Simulation summary

compound  symmetry  system  theory  result
PdAu2  P-3m1  (0001) surface, slab: large  r²SCAN  adsorption energy of O by r2SCAN 2.69 eV; adsorption energy of OOH by r2SCAN 4.61 eV; adsorption energy of O less that of OOH by r2SCAN -1.93 eV
CaHf3N4  Pmmm  -  r2SCAN+rVV10  net magnetic moment 0.00 μB/atom
W<sub>2</sub>LaAsO<sub>9</sub>  C2/c, #15  -  r²SCAN  net magnetic moment 0.00 μB/atom
CsLiB2C14  Amm2  -  GGA-PBEsol  formation energy -0.10 eV/atom